Simulation summary

crystal; space group; system; theory; mean nearest-neighbour (NN) spacing [Å]; distance between the top and bottom atomic planes of the slab [Å]; minimum interatomic distance [Å]
orthorhombic BaLaNO (1 0 0); Pca21, orthorhombic; 11.1 Å thick film; HSE06; 2.359; 8.639; 2.151